We ran DFT-r2SCAN on carbon trapped by the silicon vacancy in orthorhombic iridium monosilicide (space group Pnma, No. 62) (C next to 4 Ir, including the vacancy's formation, C taken from CH4 with release of H2, removed Si referred to the pure element) (remark: not checked against measurements) and found that its dissolution energy neglecting zero-point vibrations is 5.52 eV and its ZPE-corrected solution energy is 4.95 eV. We ran scalar-relativistic r2SCAN on the Rh–Xe pair (neutral atoms, isolated) (lowest electronic state found, spin-unrestricted) and found that its twice the total spin projection (2S_z) at 0.35 Å is 1, its twice the total spin projection (2S_z) at 0.4 Å is 1, its twice the total spin projection (2S_z) at 0.45 Å is 1, its twice the total spin projection (2S_z) at 0.5 Å is 1, its twice the total spin projection (2S_z) at 0.6 Å is 1 and its twice the total spin projection (2S_z) at 0.7 Å is 1. When the gas-phase dissociative ionization e⁻ + Ta(vinyl)Cl4 → TaCl4⁺ + C2H3 + 2 e⁻ is calculated with r2SCAN-D4//ωB97X-D3(BJ) (remark: not checked against measurements), the 0 K thermochemical threshold energy is 9.66 eV. We ran ωB97M-V//ωB97X-D3(BJ) on the gas-phase reaction SiCl2(NH2)⁻ → SiCl2⁻ + NH2 (remark: not checked against measurements) and found that its energy of dissociation at 0 K is 3.88 eV. When a Ga atom (bonded to 4 O at 1.83 to 1.88 Å) in amorphous 1:4:1 indium-gallium-zinc oxide (defect-free, quenched sample 1) is calculated with r2SCAN with semicore states (remark: such values missed their lab check; a learned potential made the glass), the ⁷¹Ga C_Q is 15.0 MHz. We ran HSE06 on r2SCAN+rVV10 geometries on the 180° DW parallel to (10-10) in R3c LiTaO3 (the X wall, at +1% biaxial strain across the polar axis) (remark: not checked against measurements) and found that its calculated Eg (of a single domain, on the supercell's k-mesh) is 5.38 eV, its calculated Eg (with the walls, on the supercell's k-mesh) is 4.98 eV, its valence-band offset relative to a single domain is 0.05 eV and its conduction band offset relative to a single domain is -0.35 eV. When the aqueous oxidation of the Si-H bond of Si(OSiH3)3-H (a cluster model of silicon's native oxide) by H2O2 with NH3 (3 further explicit waters, etchant at 1 mol/L, its parts already together, multistep oxidation) is calculated with ωB97M-V/C-PCM//B3LYP-D4 (remark: this method missed its lab check), the ΔG‡(25 °C, largest rise from reactants or any earlier minimum) is 92.7 kJ mol⁻¹ and the log10 k (Eyring, per bond, k in s⁻¹, 25 °C, 1 M preassociated etchant) is -3.4. We ran r2SCAN with semicore states on an In atom (bonded to 6 O at 2.10 to 2.21 Å) in amorphous 4:2:3 indium-gallium-zinc oxide (defect-free, quenched sample 4) (remark: such values missed their lab check, which had only other elements; a learned potential made the glass) and found that its nuclear quadrupole interaction constant C_Q(¹¹⁵In) is 126 MHz. When an O atom (of a hydroxyl; neighbours Ga at 1.92 Å (which has 4 O), In at 2.21 Å (6 O), Zn at 2.29 Å (5 O); H at 0.982 Å; 0.98 Å from the defect) at interstitial H (charge +1; as a hydroxyl; nearest metals Zn at 2.2 Å, Ga at 2.3 Å, In at 2.4 Å, In at 2.6 Å and Zn at 2.7 Å) in amorphous InGaZnO4 is calculated with LAK on r2SCAN geometries (remark: such values missed their lab check; a learned potential made the glass), the ¹⁷O QCC (C_Q) is -5.34 MHz and the asymmetry parameter η of the electric field gradient tensor is 0.60. We ran PBE0-D3(BJ) on the gas-phase reaction BCl2(OtBu) → BCl2 + OtBu (remark: not checked against measurements) and found that its enthalpy of bond dissociation at 298 K is 543.1 kJ mol⁻¹ and its molar reaction entropy Δ_rS_m at 298 K and 1 bar is 189 J/(mol K). We ran scalar-relativistic ωB97M-V on an isolated pair of neutral Mn and Lu atoms (lowest electronic state found, relative to the separate atoms) (remark: not checked against measurements) and found that its interatomic potential energy U(r) at r = 1.3 Å is 26.87 eV, its interatomic potential energy U(r) at r = 1.4 Å is 16.80 eV, its interatomic potential energy U(r) at r = 1.5 Å is 10.62 eV, its interatomic potential energy U(r) at r = 1.6 Å is 6.885 eV, its interatomic potential energy U(r) at r = 1.8 Å is 3.082 eV and its interatomic potential energy U(r) at r = 2 Å is 1.392 eV. We ran detailed balance with unit sticking on rev-vdW-DF2 on Al(N(CH3)2)Cl2/Al3Ti(110) (Al-terminated) (remark: this method missed its lab check on binding energies) and found that its log10 of the desorption rate constant in s⁻¹ at 200 °C is -7.4, its log10 of the desorption rate constant in s⁻¹ at 300 °C is -3.0 and its log10 of the desorption rate constant in s⁻¹ at 400 °C is 0.1. We ran DFT-HSE06 on a Si atom (bonded to 1 O at 1.68 Å and 3 Si at 2.33 to 2.40 Å; 2.0 Å into the Si from the interface) in a stack of SiO2 on Si(001) under 1.5% biaxial tension (remark: one small model of the interface) and found that its ground-state IAO charge of Si is 0.47 e. We ran RPBE on rescaled rev-vdW-DF2 geometries on Ti in place of one Ta atom 1.2 Å below the Si-terminated TaSi2(10-12) surface (remark: the same calculation in rev-vdW-DF2 missed its lab check on pure metals) and found that its substitution energy of Ti for Ta relative to bulk Ti and bulk Ta is -0.34 eV and its energy change on moving the impurity to this site from an equivalent site 4.2 Å below the surface is -0.18 eV. When a surface Ru atom (bonded to 6 Al and 4 Ru, and to I of the adsorbate; 0.1 Å above the adsorbate-free surface's top heavy atom; one of 2 alike) beside intact adsorbed SiH2I2 on clean RuAl(110) slab (coverage 1.00 per nm²) is calculated with r2SCAN+rVV10 (remark: at best metastable, as a reacted form is lower), the minimum bond distance r_min(Ru–Al) is 2.58 Å, the largest bond length d(Ru–Al) is 2.65 Å, the smallest bonded Ru–Ru distance is 3.00 Å, the longest Ru–Ru bond length is 3.05 Å and the d(Ru–I_ads) is 2.70 Å. When one CH4 molecule on free-standing nanoporous graphene (one C6 ring removed, 6 pore-edge C atoms replaced by N) (dissociated and chemisorbed) is calculated with r2SCAN+rVV10 (remark: one such state, which may not be the lowest), the largest shift in position of a sheet atom is 0.38 Å and the total magnetization is 0.00 μB.